First-principles data

| Crystal | Space group | System | Method | Result |
|---|---|---|---|---|
| SnRh₃ | I4/mmm | Cd atom occupying a Sn lattice site, substitution level 1/8 | r²SCAN | DOS near EF (about ±0.4 eV) 1.025 states/eV per atom |
| IrCo3Si2 | Pmc21 | - | LDA | DOS near EF (about ±0.4 eV) 0.972 states/eV per atom; spin polarisation in the vicinity of the Fermi level -8.44 %; largest atomic spin magnetic moment 0.470 μB |
| AlZnTi₂ | P4/mmm | neutral Ti-on-Zn antisite defect, supercell of 32 atoms | r²SCAN+D3(BJ)-ATM | DOS near EF (about ±0.4 eV) 0.906 states/eV per atom |
| L12 Rh₃V | - | La atom occupying a vanadium lattice site, substitution level 1/8 | OFR2 | DOS near EF (about ±0.4 eV) 0.762 states/eV per atom |
| Pb₃InRu₂ | Fmmm | - | PBEsol | DOS near EF (about ±0.4 eV) 0.833 states/eV per atom; max. Γ phonon freq. (computed cell) 191.5 cm^-1 |
| RuPt4Pd3 | I4/mmm | neutral Pd-on-Ru antisite, 32-atom cell | r²SCAN+SOC | DOS near EF (about ±0.4 eV) 1.335 states/eV per atom |
| InAuO₂ | R3̄m | - | PBEsol | DOS near EF (about ±0.4 eV) 0.155 states/eV per atom |
| Pd5Au2Cu | I4/mmm | neutral Pd-on-Au antisite, 32-atom cell | r²SCAN | DOS near EF (about ±0.4 eV) 1.057 states/eV per atom |
| W₂VB₂ | P4/mbm | - | SOGGA11 | DOS near EF (about ±0.4 eV) 0.459 states/eV per atom |
| Ga₃PdSc₄ | P4/mmm | neutral Pd-on-Sc antisite defect (8-fold site), supercell of 32 atoms | TM | DOS near EF (about ±0.4 eV) 0.611 states/eV per atom |
| Ba3CaMg4 | P4/mmm | - | r²SCAN | DOS near EF (about ±0.4 eV) 0.909 states/eV per atom |
| Bi₄As₃ | R3̄m | neutral vacancy on the Bi sublattice (6-fold site), supercell of 28 atoms | HSE06 | DOS near EF (about ±0.4 eV) 0.444 states/eV per atom |
| W₂Ta | I4/mmm | neutral vacancy on the W sublattice, supercell of 27 atoms | OFR2 | DOS near EF (about ±0.4 eV) 0.523 states/eV per atom |
| IrSr₂Ge | R3m | Ni atom occupying an Ir lattice site, 25% Ni substitution | PBEsol | DOS near EF (about ±0.4 eV) 0.830 states/eV per atom |
| Pt₁₄RhW | P4/mmm | neutral W-on-Pt antisite defect (site 2 of 5), supercell of 32 atoms | PBEsol | DOS near EF (about ±0.4 eV) 1.140 states/eV per atom |
| Zr6FeBi2 | P31m | neutral Zr vacancy (14-fold site), 27-atom cell | r²SCAN | DOS near EF (about ±0.4 eV) 0.845 states/eV per atom |